ordered BaTe0.75Se0.25 [Im-3m] by PBEsol0 => calculated VBM–CBM gap 2.2 eV
B2 RhZn, (110) surface, 6.3-Å-thick slab by hybrid DFT (HSE06) (remark: doubtful: it includes the strain energy of another functional's geometry) => surface energy per unit area 1.8 J/m2
Ir2BiSbSe2 [P2_1] by hybrid DFT (HSE06) => D_calc 11.89 g cm⁻³, average distance from each atom to its closest neighbor 2.567 Å, length of lattice vector a 6.247 Å, length of lattice vector b 6.246 Å, lattice parameter c 6.251 Å, conventional unit cell angle β 90.72 deg
Rb2WClBr5 [I4mm], Se substituting for Br (site 1 of 2), 1 in 20 by DFT-PBEsol => density of states within about 0.4 eV of the Fermi energy 0.696 states/eV per atom
Li2UN2 [P-3m1], (10-11) surface, 10.5-Å-thick slab by DFT (LDA) => density of states within about 0.2 eV of the Fermi energy 1.069 states/eV per atom, spin polarisation of the electronic states near the Fermi level 65.99 %, maximum site-projected spin moment 1.329 μB
VMo2 [Cmcm] by vdW-DF2 => density of states within about 0.2 eV of the Fermi energy 0.609 states/eV per atom
Li6NCl3 [P-3m1], substitutional selenium impurity at the chlorine site (site 1 of 2), sublattice concentration 1/12 by DD-r2SCANH => calculated energy separation between the highest filled and lowest empty states 0.000 eV
MgHf3Pd4 [P4/mmm], neutral N interstitial, 32-atom cell by r2SCAN+rVV10 => density of states within about 0.4 eV of the Fermi energy 0.672 states/eV per atom
YAu3 [Pmmn] by r2SCAN+SOC => density of states within about 0.4 eV of the Fermi energy 0.346 states/eV per atom
MgIn2 [Cm], (010) surface, 10.0-Å-thick slab by HSEsol => calculated VBM–CBM gap 0.0 eV
K5AuBi2 [R-3m], neutral gold on the bismuth site, 32-atom supercell by MS2 => maximum site-projected spin moment 0.005 μB
Mn2Pt9Sn [P4/mmm], substitutional vanadium impurity at the manganese site, sublattice concentration 1/4 by DFT-PBEsol => substitution energy E_sub -0.9 eV
Mg5Zr4 [I4/mmm], (101) surface, 7.6-Å-thick slab by DFT-PBEsol => calculated VBM–CBM gap 0.0 eV
B5As3Sb2 [C2], (100) surface, 3.9-Å-thick slab by DFT-PBEsol (remark: doubtful) => workfunction 4.7 eV
CsNaMg2Sb2 [P4mm], neutral vacancy on the antimony sublattice (site 2 of 2), 24-atom supercell by DFT (r2SCAN) => average displacement of first-nearest-neighbor atoms away from the defect site -0.064 Å, maximum host-atom displacement Δr_max 0.078 Å
Al2MoO6 [P4_2/mnm] by hybrid DFT (HSE06) => calculated lowest direct bandgap 2.324 eV
Pt5GeP [P4/mmm] by DFT-PBEsol => density of states within about 0.4 eV of the Fermi energy 0.461 states/eV per atom
scheelite-type LuVO4 [I4_1/a], substitutional calcium impurity at the lutetium site, sublattice concentration 1/4 by hybrid DFT (HSE06) => calculated widest band gap in the vicinity of the Fermi level 3.655 eV, calculated energy separation between the highest filled and lowest empty states 0.000 eV, net magnetic moment of the simulation cell (spin only) 0.988 μB, maximum site-projected spin moment 0.176 μB; vs observed: undoped LuVO4 (I41/amd): band gap = 3.8 eV (single crystal)
CsKMgPb [Ama2], substitutional sodium impurity at the potassium site, sublattice concentration 1/8 by DFT (LDA) (remark: doubtful: it includes the strain energy of another functional's geometry) => substitution energy E_sub 0.3 eV
Ir7Rh2 [P-31m] by PET-MAD-S 1.6 (machine-learned potential) => elastic tensor component C44 165.7 GPa, ν (Hill average) 0.232, polycrystalline P-wave velocity 5.066 km/s, v_t (polycrystal) 2.993 km/s, Θ_D (elastic) 408.1 K
Pb3SnSe2Te2 [R3m], substitutional iodine impurity at the tellurium site (next to 6 Pb), sublattice concentration 1/8 by MS2 => calculated widest band gap in the vicinity of the Fermi level 0.313 eV, calculated energy separation between the highest filled and lowest empty states 0.000 eV
ZrNi2Si2 [I4/mmm] by DFT (LDA) => density of states within about 0.2 eV of the Fermi energy 0.575 states/eV per atom
SrSnO3 [Imma], substitutional rhodium impurity at the tin site, with 12.5% rhodium by hybrid DFT (HSE06) => calculated energy separation between the highest filled and lowest empty states 1.804 eV, net magnetic moment of the simulation cell (spin only) 1 μB, maximum site-projected spin moment 0.650 μB
Co3SiGe2 [P-3m1] by DFT (r2SCAN) => total magnetic moment per atom 0.5 μB/atom